According to r²SCAN ΔSCF on HSE06 geometries, an N atom (bonded to 4 Ga at 1.95 to 1.98 Å; 1.2 Å into the GaN from the interface at the Ga face (0001) of GaN) in a stack of Si₃N₄ on the polar planes of GaN (remark: atoms' shifts narrowly missed their lab check; one small model of the interface) has a N 1s binding energy shift relative to the average inside the GaN layer of 0.00 eV. At the PBEsol ΔSCF on HSE06 geometries level, an N atom (bonded to 4 Ga at 1.94 to 1.95 Å; 5.8 Å into the Al0.25Ga0.75N from the interface at the N face (000-1) of Al0.25Ga0.75N) in a stack of SiO₂ on the polar planes of Al₀.₂₅Ga₀.₇₅N (remark: atoms' shifts narrowly missed their lab check; one small model of the interface) shows a N 1s binding energy shift relative to the average inside the Al₀.₂₅Ga₀.₇₅N layer of 0.11 eV, a N 1s core-level shift in the initial-state approximation, referenced to the mean line inside the Al₀.₂₅Ga₀.₇₅N of 0.19 eV and a final-state screening component of the N 1s XPS shift from the mean line in the bulk-like region of the Al₀.₂₅Ga₀.₇₅N of -0.08 eV. At the PBEsol ΔSCF on r²SCAN+rVV10 geometries level, an N atom (in C6H18N3Sn; bonded to 2 C and Sn) of the adsorbed product of the step O-H* + Sn(NMe2)4 → O-Sn(NMe2)3* + HNMe2 on low-cristobalite SiO₂ (101) facet terminated by single silanols at 4.9/nm² (adsorbed at a surface density of 0.61 × 10¹⁴ per cm²) (remark: not checked against measurements; the product may have lower forms) shows a N 1s BE shift vs. N bonded to 2 C and Sn in Sn(NMe2)4(g) of 0.78 eV. At the RPBE ΔSCF on r²SCAN+rVV10 geometries level, an N atom (in CH3N; bonded to C, and to 3 Ru of the surface) of the adsorbed product of the step NMe2* → NMe* + CH3* (earlier: NMe2 is adsorbed alone) on bare Ru(0001) (coverage 0.99 per nm²) (remark: not checked against measurements; the product may have lower forms) shows a core-level N 1s binding-energy shift (relative to N bonded to H and 2 C in gaseous HNMe2, after adding the adsorbate-free surface's work function) of -2.11 eV. At the PBEsol ΔSCF on HSE06 geometries level, an N atom (bonded to 1 H at 1.01 Å and 2 Si at 1.73 to 1.75 Å; bonded to the added H; 0.7 Å into the 4H-SiC from the interface) at a Si vacancy with added 4 H (charge 0; 1.9 Å into the 4H-SiC from the interface) in a stack of model of the nitrided SiO₂–4H-SiC(11-20) interface (remark: atoms' shifts narrowly missed their lab check; one small model of the interface) shows a ΔEB(N 1s) relative to the same atom in the defect-free system of 0.47 eV, a N 1s binding-energy shift excluding final-state screening, vs. the same atom with no defect of -0.01 eV and a final-state (screening) contribution to the N 1s binding energy shift relative to the same atom in the defect-free structure of 0.48 eV. According to HSE06 ΔSCF on r²SCAN geometries, Ga(Al)–V(N) in w-aluminium nitride (charge +1, atom: N with 3 Al at 1.88 to 1.90 Å and 1 Ga at 1.96 Å, 2.0 Å from the defect) (remark: such values missed their lab check) has an EB(N 1s) − EB(N 1s, perfect crystal) of 0.46 eV. At the PBEsol ΔSCF on r²SCAN geometries level, C(Al)–N(O) in alpha-aluminium oxide [R-3c] (charge 0, atom: N with 1 C at 1.29 Å and 3 Al at 1.94 to 2.14 Å, part of the defect) (remark: such values missed their lab check) shows a N 1s BE shift referenced to the nitrogen-on-oxygen defect with charge -1 of 3.26 eV. According to PBEsol ΔSCF on r²SCAN+rVV10 geometries, an N atom (bonded to 2 H and C, and to Al of the surface) of intact adsorbed aniline on pristine NiAl(110) (adsorbed at a surface density of 1.08 × 10¹⁴ per cm²) (remark: not checked against measurements) has a core-level N 1s binding-energy shift (relative to N bonded to 2 H and C in gaseous aniline, after adding the adsorbate-free surface's work function) of 0.00 eV.